{"compound": "titanium diboride", "space_group": "P6/mmm, hexagonal", "system": "point defect Mn_B", "method": "r2SCAN", "partial charge on manganese from Bader analysis [e]": -0.32, "Mn magnetic moment [μ_B]": 2.45, "Ω_rel [Å^3]": 12.1, "d_min(Mn-B) [Å]": 1.92, "d_min(Mn-Ti) [Å]": 2.43}
{"compound": "an extra Mn atom in fluorosilicate glass (SiOF) with 7% F", "system": "charge +1, mean over cells", "method": "r2SCAN", "remark": "the glass is a bond-switching model", "Bader charge of Mn at the transition state of migration [e]": 1.00, "transition-state total magnetic moment for migration [μ_B]": 6, "minimum Mn–neighbour separation at the saddle point of the migration path [Å]": 2.29, "strain energy of the glass at the transition state of migration [eV]": 0.56}
{"compound": "molybdenum monocarbide (MoC)", "space_group": "P-6m2", "system": "manganese substituting for carbon", "method": "r2SCAN", "partial charge on manganese from Bader analysis [e]": -0.12, "Mn magnetic moment [μ_B]": 0, "Ω_rel [Å^3]": 9.2, "d_min(Mn-C) [Å]": 2.10, "d_min(Mn-Mo) [Å]": 2.22}
{"compound": "molybdenum phosphide", "space_group": "P-6m2, hexagonal", "system": "Mn hopping between interstitial positions", "method": "r2SCAN", "Bader atomic charge of manganese in the transition-state configuration [e]": 0.48, "local magnetic moment on Mn in the transition state [μ_B]": 2.27, "saddle-point relaxation volume [Å^3]": 16.8, "minimum Mn-Mo distance at the transition state [Å]": 2.22, "minimum Mn-P distance at the transition state [Å]": 2.45}
{"compound": "intermetallic OsAl", "space_group": "Pm-3m, cubic", "system": "Mn diffusion by exchange with a vacancy, on the Os sublattice, in a pair with one Os vacancy", "method": "r2SCAN", "Bader charge of Mn in the lowest-energy configuration [e]": 0.16, "magnetic moment of Mn in the lowest-energy state [μ_B]": 3.44, "defect relaxation volume in the ground state [Å^3]": 0.5, "nearest manganese-aluminum separation in the lowest-energy state [Å]": 2.62, "nearest manganese-osmium separation in the lowest-energy state [Å]": 2.86}